{"formula": "Al2O3 (aluminum oxide)", "sg": "R-3", "case": "(11-20)-oriented surface, 7.3 Å thick layer", "measured": "Al2O3 (amorphous): electron affinity 3 eV", "xc": "HSE06@PBE", "electron affinity [eV]": 3.35}
{"formula": "Bi3SbTe6", "sg": "Pm", "case": "two-dimensional (2D) nanosheet, 1-layer-thick film", "xc": "DFT (LDA)", "computed band gap [eV]": 0.79}
{"formula": "In3GaTe4", "sg": "I-42m", "xc": "HSE03", "computed band gap [eV]": 0.00}
{"formula": "NaLiTaNbO6", "sg": "R3", "xc": "DFT-PBE", "formation energy [eV/atom]": -2.62}
{"formula": "TaGe2 (tantalum digermanide)", "case": "thin film exposing the (0001) face, roughly 9 angstroms thick", "xc": "rSCAN", "density of states within about 0.2 eV of the Fermi level [states/eV per atom]": 0.759}
{"formula": "Ti4CN3", "sg": "C2/m", "xc": "DFT-PBEsol", "formation energy [eV/atom]": -1.73}
{"formula": "PtSTe (11-20) surface", "sg": "P3m1", "case": "5.8 Å thick layer", "xc": "DFT-PBE", "remark": "doubtful", "density of states within about 0.2 eV of the Fermi level [states/eV per atom]": 0.347}
{"formula": "cubic sodium bismuthide (1 1 0) surface", "case": "10.7 Å thick layer", "xc": "DFT (r2SCAN)", "ionization potential [eV]": 3.23}
{"formula": "TiNb2Al9", "sg": "C2/m", "case": "(100) surface, 20.4 Å film", "xc": "PET-OMat-S (machine-learned potential)", "surface energy [J/m2]": 1.56}
{"formula": "ferroelectric LiNbO3", "sg": "R3c", "measured": "shear modulus 68 GPa, Young's modulus 170 GPa, C11 203 GPa (single crystal, constant field), C12 55.6 GPa (single crystal, congruent composition), C13 72 GPa, C33 245 GPa (single crystal, constant field)", "xc": "DFT-PBE", "shear modulus (Hill average) [GPa]": 41.20, "Young's modulus (Hill average) [GPa]": 108.9, "elastic constant C11 [GPa]": 174.3, "elastic constant C12 [GPa]": 63.58, "elastic constant C13 [GPa]": 57.70, "elastic constant C33 [GPa]": 208.3}
{"formula": "HfZrSi2O8", "sg": "I-4m2", "case": "neutral silicon monovacancy (site 1 of 2), 36-atom simulation cell", "xc": "DFT-PBEsol", "net spin moment of the cell [μB]": 4, "largest spin moment on one atom [μB]": 0.799}
{"formula": "corundum-type gallium(III) oxide", "measured": "a = 4.979, c = 13.429 Å (α (corundum type), 297 K, X-ray diffraction), density 6.44 g/cm³ (alpha)", "xc": "DFT-PBE", "lattice constant a [Å]": 5.063, "lattice constant c [Å]": 13.63, "density [g/cm³]": 6.172, "mean distance to the nearest neighbour [Å]": 1.954, "shortest distance between two atoms [Å]": 1.954}